{"formula": "rhombohedral graphite (C)", "sg": "R-3m", "case": "started as C2/m", "xc": "MACE-MPA-0 (machine-learned potential)", "remark": "doubtful: it includes the strain energy of another functional's geometry", "energy relative to the R-3m (form 1) structure [meV/atom]": 0.010}